Simulation summary

formula  space group  method  lowest zone-center optical phonon frequency (negative if imaginary) [cm-1]  phonon-limited basal-plane resistivity at room temperature [μΩ·cm]  ρ_c (phonon-limited, 300 K) [μΩ·cm]  electron-phonon coupling strength λ  electronic mean free path at room temperature [nm]
tetragonal RuCuAl2  P4/mmm  r2SCAN  147.8  7.910  10.81  0.291  17.02